Computed values

Ni3PtTe8 (space group C2/m) / r2SCAN+rVV10 / avg. Bader vol. (Ni): 12.7 Å3 / avg. Bader vol. (Pt): 20.6 Å3 / avg. Bader vol. (Te): 27.6 Å3
Sc4Pd2AuZn (space group R-3m) / r2SCAN meta-GGA / avg. Bader vol. (Sc): 11.2 Å3 / avg. Bader vol. (Pd): 26.3 Å3 / avg. Bader vol. (Au): 28.4 Å3 / avg. Bader vol. (Zn): 21.5 Å3